Simulation summary

| Formula | Space group | Functional | Result |
|---|---|---|---|
| Dy2 Pt3 Re1 Si4 | P-4m2, tetragonal | MACE-MPA-0 (machine-learned potential) | elastic stiffness coefficient c44 58.01 GPa; isotropic Poisson ratio (VRH) 0.341; isotropic aggregate VP 4.519 km s⁻¹; vt (polycrystal) 2.219 km s⁻¹; Debye temperature ΘD from the average sound velocity 287.4 K |
| Co1 Nb1 Rh2 | P4/mmm, tetragonal | DFT (LDA) | near-Fermi-level density of states (DOS, window half-width ≈ 0.2 eV) 0.685 states/eV per atom; mean carrier speed at the Fermi energy 4.172 10⁵ m/s |
| S1 Sc2 Y1 | R-3m, rhombohedral | DFT-r2SCAN | calculated E_gap 0.00 eV |
| C4 N5 Se3 | P-1, triclinic | rVV10 | atomic volume 14.6 Å^3/atom |